compound & system & method & binding energy per unit area between the two layers [J m-2] \\
\hline
Bi2SeTe2 & ultrathin sheet, bilayer, 0° twist, Te atop Se & PET-OMAD-S+D3(BJ) (machine-learned potential) & 0.675 \\